DFT results

| Formula | Symmetry | System | Theory | Remark | Result |
|---|---|---|---|---|---|
| Ga4CdSb4Se | Cm | - | SevenNet-0 (machine-learned potential) | - | atomic volume 30 Å³/atom |
| CdPb3Se4 | I4/mmm | P = 2 GPa | WC | - | atomic volume 27 Å³/atom |
| CaCd2S3 | C2/m | - | r2SCAN | - | ε_s 22 |
| Pt3Fe2Mo | P4/mmm | - | EAM (force field) | - | K_0 202 GPa |
| Ti6TeS | Amm2 | Amm2-type order, 67% pairs of dissimilar atoms | PET-OMat-S (machine-learned potential) | - | atomic volume 17 Å³/atom |
| Al2Ni5U | I4/mmm | - | MACE-MPA-0 (machine-learned potential) | - | K_0 153 GPa |
| Eu2ReTc3 | P63/mmc | - | PBE+U | - | magnetization M 2.3 μB per atom |
| In4Ag4Se5S3 | P1 | (001) plane strained biaxially by +2%, remaining dimensions unchanged | HSE06 | - | mean distance to the closest neighbouring atom 2.565 Å; shortest S nearest-neighbour distance 2.495 Å; maximum first-shell S–neighbour separation r_max 2.652 Å |
| Sn3Zn6In2Sr4Ge5 | Fmm2 | (001) plane strained biaxially by +1.5%, remaining dimensions unchanged | r2SCAN+rVV10 | - | D(E) averaged from about 0.4 eV below to about 0.4 eV above E_F 0.190 states/eV per atom; elastic strain energy 4.492 meV atom⁻¹; average in-plane stress (tensile positive) 1.983 GPa |
| CdHg3S4 | P-43m | - | MACE-MPA-0 (machine-learned potential) | - | K_0 49 GPa |
| Mo3NbCN2 | Imm2 | - | MS-B86bl | doubtful: it includes the strain energy of another functional's geometry | formation enthalpy -0.3 eV per atom |
| Ag2ZnSiS4 | Pc | - | PBEsol | - | CBM effective mass 0.19 m0 |
| Al5N3As2 | I4/mmm | - | PBEsol | without LO-TO splitting | highest optical phonon frequency at Γ 738 cm^-1 |
| Ni4Au | Immm | - | PBEsol | - | magnetization M 0.4 μB per atom |
| Al2Li2SeS3 | P1 | P1-type order, 58% pairs of dissimilar atoms | HSE06 | - | atomic volume 20 Å³/atom |
| Cu4AuAg | C2/m | uniaxially strained by -1% along [010] | PBEsol | - | atomic volume 13 Å³/atom |
| Al4Ga4Se7S | P3m1 | P = 1.5 GPa | HSE06+D3 | - | calculated E_g (direct) 2.060 eV |
| Al2Ga5Sb7 | I-4m2 | uniaxially strained by +2.4% along [001] | LAK | - | CBM effective mass 0.06 m0 |
| Al5InSb6 | Pm | - | HSE06@PBE | - | calculated E_g (direct) 1.735 eV |
| FeMoTi | Imma | - | SevenNet-0 (machine-learned potential) | - | wavenumber of the lowest-lying optical phonon at the Brillouin zone centre (negative if imaginary) -38.87 cm^-1 |
| GaAlFe4La4 | C2 | - | PBEsol | - | formation enthalpy -0.1 eV per atom |
| Pt4SiGe | Pmn21 | - | r2SCAN | - | calculated VBM–CBM gap 0.0 eV |
| VTlF8 | Amm2 | - | BEEF-vdW | - | calculated E_g (direct) 2.312 eV |
| Ga7Bi2 | P-31m | - | r2SCAN | - | atomic volume 22 Å³/atom |
| Ca2C | Fm-3m | - | r2SCAN | - | Poisson's ratio ν_H in the Hill approximation 0.261; polycrystalline longitudinal sound velocity 6.380 km/s; transverse wave speed c_T in a polycrystalline solid 3.628 km/s; Debye temperature from elastic constants 438.3 K |
| AgPd2RhMg4 | R-3m | +3% biaxial strain parallel to (0001) | r2SCAN | - | atomic volume 17 Å³/atom |
| PbSnSi4CGe5 | R3 | +0.8% biaxial strain parallel to (0001) | PET-MAD-S 1.6 (machine-learned potential) | - | atomic volume 22 Å³/atom |
| GaO | P4_12_12 | - | DSH | - | calculated E_g (direct) 5.947 eV |
| Ca3SeO6 | R-3 | - | HSE06 | - | calculated VBM–CBM gap 5.1 eV |
| Cr10WRe | P-1 | +1% biaxial strain parallel to (001) | HSE06 | - | calculated VBM–CBM gap 0.0 eV |
| HfCdO3 | R-3 | P = 6 GPa | HSE06@PBE | - | calculated VBM–CBM gap 4.7 eV |
| MoNb2Al | Immm | - | r2SCAN | - | transverse wave speed c_T in a polycrystalline solid 2.956 km/s; Debye temperature from elastic constants 385.1 K |